Computed values

With r2SCAN on r2SCAN+rVV10 geometries, we obtain for a surface Ti atom (bonded to 5 N, and to N of the adsorbate; level with the adsorbate-free surface's top heavy atom; one of 2 alike) beside the adsorbed product of the step N2H4 → NHNH2* + H* (N2H4 dissociates at a bond to H) on bare TiN(100) (coverage 0.86 per nm²) (remark: the program warned about the relaxation's electronic state; the product may have lower forms) an initial-state Bader charge of Ti (no core hole) of 1.89 e, a Bader atomic charge q(Ti) in the core-hole final state, hole charge counted of 1.51 e and a CLS_max − CLS_min for Ti 2p3/2 over like atoms (initial state) of 0.07 eV. Calculations on Ti on W's site in amorphous Ta40W35Si25 (mean over sites) with DFT (r2SCAN) (remark: a learned potential made the glass) yield a net Bader charge of Ti of 1.14 e, an atomic volume of Ti from Bader analysis of 10.3 Å^3, a Ti magnetic moment of 0 μB and a d_min(Ti–X), X = any neighbouring atom of 2.46 angstrom. Calculations on a Ti atom (bonded to 4 N at 2.05 to 2.13 Å and 2 O at 2.14 to 2.21 Å; bonded to the added N; in the electrode's outer plane that the polarization points towards) at N on O's site (1.5 Å outside the electrode's outer plane that the polarization points towards) in a stack of TiN(111)/o-Hf0.5Zr0.5O2/TiN(111) capacitor with 5.6 excess O atoms/nm² with DFT (r2SCAN) (remark: one small model of the interface; the oxide has a head-to-head domain wall) yield a ground-state atoms-in-molecules (AIM) charge on Ti of 1.78 e. Calculations on the (N_C + Ti_Si) complex in 4H-silicon carbide (4H polytype, charge +1, on the C site with 4 Si at 1.88 to 1.90 Å and the Si site with 4 C at 1.88 to 1.89 Å, atom: Ti with 3 C at 1.98 to 2.01 Å and 1 N at 2.03 Å, part of the defect) with DFT (r2SCAN) yield a ground-state partial charge on titanium from Bader analysis of 1.80 e. With r2SCAN on r2SCAN+rVV10 geometries, we obtain for a Ti atom (bonded to 4 F, and to 3 O of the surface) of intact adsorbed TiF4 on clean α-Al2O3(0001) slab (adsorbate coverage of 0.73 per nm²) (remark: partly dissociated, with a bond stretched by over 18%) an initial-state Bader charge of Ti (no core hole) of 2.39 e.